Simulation summary

Hf-Ta-Ir compound HfTa₄Ir₅ (space group P4/mmm, no. 123) | r2SCAN | states at the Fermi level per eV per atom of its element (Hf 5d) 0.74 | states at the Fermi level per eV per atom of its element (Ta 5d) 0.91 | states at the Fermi level per eV per atom of its element (Ir 5d) 0.37
Ca-Ag-In compound CaAgIn₄ (space group Cmcm, no. 63) | r2SCAN | formation energy -0.31 eV/atom